Computed values

compound & symmetry & functional & mean electron mass [m_e] \\
\hline
NaPbIrH$_{6}$ & P3m1 & mBJ & 0.77 \\
MgCd$_{2}$Zn$_{3}$Te$_{6}$ & Pmm2 & r2SCAN & 0.12 \\
Cu$_{2}$CdSiSe$_{2}$Te$_{2}$ & C2 & PBEsol+D3 & 0.06 \\
CsBe$_{4}$As$_{3}$ & P4/mmm & r2SCAN & 0.36 \\